Crystal	Symmetry	Functional	Average interband dielectric loss factor ε″ over the 800–2500 nm band
V₅WRu₄	P4/mmm	r2SCAN	44